First-principles data

With r2SCAN+SOC, we obtain for YWN3(0 1 0) (space group #12) (3.6 Å film) a surface energy of 1.20 J/m².
With PBEsol+D3(BJ), we obtain for SnAsTe3 (space group #11) a density of states within about 0.2 eV of the Fermi level of 0.426 states/eV per atom.
With optPBE-vdW, we obtain for Co2Os2Ga (space group Cm) a volume of 12.9 Å³ per atom.
With PBEsol+DMFT, we obtain for ScFeAl (space group #38) a largest lasting moment of a d shell in the paramagnet of 1.316 μB and a largest instantaneous moment of a d shell of 2.165 μB.
Calculations on a (110) film of ScAuAg (about 7 Å thick) with DFT (r2SCAN) yield a work function of 4.14 eV.
Calculations on La4RuZn2 (space group C2/m) with DFT (PBEsol) yield a bulk modulus of 54 GPa.
With r2SCAN+SOC, we obtain for Ag3Al(1 0 0) (space group #12) (6.0 Å film) (remark: doubtful: it includes the strain energy of another functional's geometry) a surface energy of 1.11 J/m².
Calculations on the Cu_Ni defect (site 1 of 4) in MgSc3Ni8 (space group #8) (1 in 24) with hybrid DFT (HSE06) yield a density of states within about 0.4 eV of the Fermi level of 0.487 states/eV per atom.